1. monoclinic (P21/c) HfO2, clamped to the polar phase's (001) plane at +2% biaxial strain, in its own lowest orientation: HSE06 on r²SCAN+rVV10 geometries (remark: not checked against measurements) theoretical energy band gap 5.7 eV
2. the reaction C2H4* → CH2CH* + H* on Ir(211): optB88-vdW//rev-vdW-DF2 (remark: not checked against measurements) reaction energy for separately adsorbed reactants and products -0.31 eV
3. amorphous indium zinc oxide (2:1 In:Zn) with one O replaced by N, charge +1, as N bonded to an O, with O bonded to In at 2.10 Å, In at 2.40 Å, and N bonded to Zn at 1.91 Å, In at 2.21 Å, In at 2.22 Å: DFT-r2SCAN (remark: a learned potential made the glass) r(O–N) 1.516 Å, highest defect-mode frequency in the harmonic, fixed-host approximation 783 1/cm, QTAIM charge of that O atom -0.86 e, QTAIM charge of that N atom -0.85 e
4. amorphous InGaZnO4 quenched at 270 K/ps, O atom (bonded to 1 In, 1 Ga and 1 Zn; 2.76 Å from the defect) at interstitial H (charge -1; as a hydroxyl; nearest metals Zn at 2.4 Å, Zn at 2.4 Å, In at 2.5 Å, Ga at 2.6 Å and In at 2.6 Å): DFT-r2SCAN (remark: not checked against measurements; a learned potential made the glass; metals trap two of the electrons, and in HSE06 such forms are almost never as stable as charge +1; without the cell's charged background, about 0.2 eV higher per unit of positive charge; with the core hole its sign may differ) O 1s XPS binding energy shift (initial-state approximation) referenced to the mean of all O sites in the defect-free film -0.55 eV, O 1s binding energy shift without final-state effects, relative to the same atom in the absence of the defect -0.24 eV